Computed values

Q: What does r²SCAN+rVV10 give for one CH4 molecule in amorphous SiO2 of low density (at one cell's bottleneck, in a ring of 9 Si and 9 O atoms, centred 2.62 Å from the nearest atom of the undisturbed glass, closest contact H to O 2.24 Å) (remark: the glass is a bond-switching model)?
A: The length of the activated jump is 4.8 Å, the maximum net displacement of a glass atom in the jump over the barrier is 0.1 Å, the single-hop migration barrier from the shallower site (coarser settings) is 0.18 eV and the activation energy for that single hop out of the deeper well (coarser computational settings) is 0.29 eV.

Task: estimate the r²SCAN+rVV10 result for one H2 molecule in amorphous Si4O5N2 network (single-cell bottleneck in a ring containing 7 silicon, 3 nitrogen and 4 oxygen atoms, center-to-nearest-atom distance 2.16 Å in the pristine glass, closest approach 2.17 Å between H and O) (remark: a learned potential made the glass; the top is approximate, as no saddle converged).
Answer: length of the activated jump 3.4 Å, maximum net displacement of a glass atom in the jump over the barrier 0.3 Å, single-hop migration barrier from the shallower site (coarser settings) 0.03 eV and activation energy for that single hop out of the deeper well (coarser computational settings) 0.66 eV

Task: estimate the r²SCAN+rVV10 result for one H2O molecule in fluorosilicate glass (SiOF) with 7% F (modelled as Si36F8O68) (at one cell's bottleneck, in a ring of 11 Si and 11 O atoms, centred 1.96 Å from the nearest atom of the undisturbed glass, closest contact H to O 2.30 Å) (remark: the glass is a bond-switching model).
Answer: length of the activated jump 2.5 Å, maximum net displacement of a glass atom in the jump over the barrier 0.7 Å, single-hop migration barrier from the shallower site (coarser settings) 0.15 eV and activation energy for that single hop out of the deeper well (coarser computational settings) 0.26 eV

Q: What does r²SCAN+rVV10 give for one NO molecule in Si28B6P4O75 model of BPSG with three B and two P for every 14 Si (one cell's bottleneck, ring composition 5 Si, 3 B, 2 P, 10 O, center 1.93 Å from the nearest unperturbed host atom, shortest guest–host distance 2.33 Å (N–O)) (remark: the glass is a bond-switching model; the search can miss sites where the gas takes an electron or reacts)?
A: The length of the activated jump is 2.9 Å, the maximum net displacement of a glass atom in the jump over the barrier is 0.9 Å, the single-hop migration barrier from the shallower site (coarser settings) is 0.39 eV and the activation energy for that single hop out of the deeper well (coarser computational settings) is 0.41 eV.

Q: What does r²SCAN+rVV10 give for one N2 molecule in amorphous HfSiO4 (at one cell's bottleneck, in a ring of 4 Hf, 2 Si and 6 O atoms, centred 1.96 Å from the nearest atom of the undisturbed glass, closest contact N to O 2.51 Å) (remark: a learned potential made the glass)?
A: The length of the activated jump is 5.5 Å, the maximum net displacement of a glass atom in the jump over the barrier is 0.8 Å, the single-hop migration barrier from the shallower site (coarser settings) is 0.72 eV and the activation energy for that single hop out of the deeper well (coarser computational settings) is 1.25 eV.

Q: What does r²SCAN+rVV10 give for one Ar atom in hydrogenated amorphous silicon carbonitride (SiCN:H) with 39% H (modelled as Si36N22C28H54) (at one cell's bottleneck, centred 1.81 Å from the nearest atom of the undisturbed glass, closest contact Ar to H 2.62 Å) (remark: the glass is a bond-switching model)?
A: The length of the activated jump is 7.6 Å, the maximum net displacement of a glass atom in the jump over the barrier is 0.1 Å, the single-hop migration barrier from the shallower site (coarser settings) is 0.43 eV and the activation energy for that single hop out of the deeper well (coarser computational settings) is 0.44 eV.

Task: estimate the r²SCAN+rVV10 result for one CO molecule in amorphous SiO2 (OH/Si = 1/6, modeled as Si36O75H6) (single-cell bottleneck, ring: 7 Si + 7 O, centre to nearest atom of unperturbed glass: 2.08 Å, shortest contact: O–O 2.45 Å) (remark: the glass is a bond-switching model).
Answer: length of the activated jump 4.9 Å, maximum net displacement of a glass atom in the jump over the barrier 1.4 Å, single-hop migration barrier from the shallower site (coarser settings) 0.25 eV and activation energy for that single hop out of the deeper well (coarser computational settings) 1.15 eV

Q: What does r²SCAN+rVV10 give for one CH4 molecule in amorphous SiC:H with a hydrogen content of 42 at.% (simulation cell Si40C44H60) (one supercell's bottleneck, ring window of 9 Si + 9 C atoms, centered 1.53 Å from the nearest atom of the guest-free host, minimum contact distance d(H–H) = 1.67 Å) (remark: the glass is a bond-switching model)?
A: The length of the activated jump is 5.1 Å, the maximum net displacement of a glass atom in the jump over the barrier is 2.5 Å, the single-hop migration barrier from the shallower site (coarser settings) is 1.81 eV and the activation energy for that single hop out of the deeper well (coarser computational settings) is 2.28 eV.